First-principles data

At the MS2 level, Ge₂Sb₂Te₅ (GST) (space group Cm) shows a calculated gap between filled and empty levels of 0.025 eV.

According to HSE06@PBE, a neutral P-on-B antisite (3-fold site) in B2NP (space group P3m1) (36-atom cell) has a calculated gap between filled and empty levels of 0.025 eV.

At the PBE level, Si substituting for Ga in In2AlGaAsSb3 (space group Amm2) (1 in 4) shows a calculated gap between filled and empty levels of 0.000 eV.

According to r2SCAN, a neutral H vacancy in CaGaGeH (space group P3m1) (36-atom cell) has a calculated gap between filled and empty levels of 0.000 eV.

According to HSE06, a V_Br× center in Sn₂KAsBr₂ (space group P6̄m2) (24-atom cell) (remark: doubtful: the step to a band edge, which was taken from another method's bands, may not hold here) has a calculated gap between filled and empty levels of 0.000 eV.

At the revPBE+D3(BJ) level, Cu substituting for Zn (site 1 of 2) in MgCdZn2O4 (space group Pm) (12.5% Cu) shows a calculated gap between filled and empty levels of 0.765 eV.

According to HSE06, a S_Te× center in WSTe (space group P6̄m2) (under -1.2% of biaxial strain in the (0001) plane, 24-atom cell) has a calculated gap between filled and empty levels of 0.152 eV.

According to PBEsol, a Sn_Sb center in Al₂AsSb (space group P4̄m2) (25% Sn) has a calculated gap between filled and empty levels of 0.000 eV.

According to PBE, a Sn_Ge× center (site 6 of 6) in SnSi₅Ge₆ (space group P3m1) (36-atom cell) has a calculated gap between filled and empty levels of 0.000 eV.

According to LDA, a Ga_Sn center in SnSi₃ (space group P4̄m2) (1 in 8) has a calculated gap between filled and empty levels of 0.000 eV.

At the LDA level, a V_N× center (next to 6 Sc) in Sc₂YN₃ (space group P4/mmm) (48-atom cell) shows a calculated gap between filled and empty levels of 0.000 eV.

At the GFN1-xTB (tight binding) level, MoWS₂Se₂ (space group P3m1) (remark: doubtful: it relaxed to a cell whose proportions differ from the given one's by over 8%) shows a calculated gap between filled and empty levels of 0.000 eV.

At the LDA level, a neutral F interstitial in CdHgS2 (space group R3m) (28-atom cell) shows a calculated gap between filled and empty levels of 0.000 eV.

At the HSE06@PBE level, N substituting for O (site 3 of 3) in HfSn3O8 (space group C2/m) (1 in 16) shows a calculated gap between filled and empty levels of 3.090 eV, a net spin moment of the cell of 1 μB and a largest spin moment on one atom of 0.305 μB.

At the PBEsol level, a Sr_Ca× center (site 2 of 3) in Sn₂Hg₂Ca₃Sr (space group P4̄m2) (32-atom cell) shows a calculated gap between filled and empty levels of 0.110 eV.

At the HSE06 level, Ga4Al2N3P3 (space group P3m1) (remark: doubtful: the step to a band edge, which was taken from another method's bands, may not hold here) shows a calculated gap between filled and empty levels of 0.000 eV.

According to r2SCAN, a N_O center (site 2 of 8) in Ti₃HfO₈ (space group Cm) (6.25% N) has a calculated gap between filled and empty levels of 1.140 eV.

At the PBE level, an As_Si center (site 2 of 5) in Ge₇Si₅ (space group P3m1) (1 in 15) shows a calculated gap between filled and empty levels of 0.000 eV.

According to BLYP+D3(BJ), SnSi₂CGe₂ (space group P3m1) has a calculated gap between filled and empty levels of 0.000 eV.

At the r2SCAN level, In substituting for Ge (site 2 of 3) in Ge3Si (space group P-6m2) (4.17% In) shows a calculated gap between filled and empty levels of 0.000 eV.

At the PBE level, a Mn_Zn center in ZnCdO₂ (space group Cm) (under +3% of biaxial strain in the (10-10) plane (on the ordered crystal's own axes), 25% Mn) (remark: doubtful: the moment doesn't fit the electron count, so bands are partly filled on this k-mesh) shows a calculated gap between filled and empty levels of 0.000 eV.

According to r2SCAN, a Sn_As center in CuAsN₂ (space group I4̄2d) (1 in 8) has a calculated gap between filled and empty levels of 0.000 eV.

According to PBE, a neutral O vacancy (3-fold site) in β-Mn2V2O7 (space group C2/m) (33-atom cell) has a calculated gap between filled and empty levels of 0.000 eV.

At the HSE06@PBE level, a neutral Sb vacancy in L-SbOF (space group Pnma) (24-atom cell) shows a calculated gap between filled and empty levels of 1.418 eV, a net spin moment of the cell of 1 μB and a largest spin moment on one atom of 0.243 μB.